Computed values

1. an adlayer of CH3CH(CH2)CH3 on Al-terminated Ni2Al3(10-11), 1.21 nm² cell: optB88-vdW//rev-vdW-DF2 (remark: not checked against measurements) mean formation energy per adsorbate (0.8 per nm², against CH4(g) and H2(g)) 1.47 eV, mean formation energy per adsorbate (1.7 per nm², against CH4(g) and H2(g)) 1.43 eV, mean formation energy per adsorbate (2.5 per nm², against CH4(g) and H2(g)) 1.45 eV, mean formation energy per adsorbate (3.3 per nm², against CH4(g) and H2(g)) 1.46 eV, mean formation energy per adsorbate (4.1 per nm², against CH4(g) and H2(g)) 1.54 eV, mean formation energy per adsorbate (5.0 per nm², against CH4(g) and H2(g)) 1.86 eV
2. adlayer of dmap on Al/Cu-terminated θ-CuAl2(101), 1.41 nm² cell, dmap: 1-dimethylamino-2-propoxide: r2SCAN+rVV10//rev-vdW-DF2 (remark: not checked against measurements; the surface itself rearranges; at best metastable in rev-vdW-DF2; lies above a mixture of thinner and denser layers in rev-vdW-DF2) mean formation energy per adsorbate (2.8 per nm², against CH4(g), H2O(g), NH3(g) and H2(g)) 3.66 eV